Calculated properties

We ran PBEsol on r2SCAN+rVV10 geometries on a polar Pca2_1 Hf₀.₅Zr₀.₅O₂(001) slab between the (110) faces of two molybdenum electrodes shorted together (thickness 8 cation layers, ordered alloy, bcc-Mo strained to the film's in-plane lattice, single domain, abrupt interfaces, cubic fluorite as the polarization reference, top interface enriched by 1/2 F per outermost cation, polarization pointing up) (remark: not checked against measurements) and found that its Φ_n(top interface) − Φ_n(stoichiometric top interface) is 0.33 eV.